Within DFT-r2SCAN, tetragonal SnIr4SrP2 (P4/mmm, no. 123) is found to have a bandgap calculated with spin–orbit coupling (SOC) of 0.00 eV.